DFT results

The band of the antisymmetric deformation of SiH3 bonded to Ge (2 modes per cell) at the reacting site after the step SiH3CH3(g) → SiH3* + CH3* (at neighbouring atoms of two dimers in one row (bare Ge and bare Ge)) on Si(001)-2×1 with all other surface sites capped by H (cell area 2.4 nm²) was studied in rev-vdW-DF2 (remark: not checked against measurements; the product may have lower forms), where its IR intensity per cell with the field normal to the surface equals 3.1 km/mol.